According to a mean-field microkinetic model on r2SCAN+rVV10//rev-vdW-DF2 (worse than guessing on published processes), thermal ALD of ruthenium films on the Ru(0001) substrate by sequential exposures to [Ru(acac)3] and O<sub>2</sub> (doses: 10 Pa for 2 s then 100 Pa for 10 s, with 5 s purges, acac: acetylacetonate) (remark: this model missed its lab check; the model has no sink for the precursor's carbon, so any that stays limits growth; no growth of Ru, with solid RuO2 favoured; that may be false, as this functional puts deposition too far uphill) has a net Ru growth per cycle (100 °C) of 0.00 atoms/nm².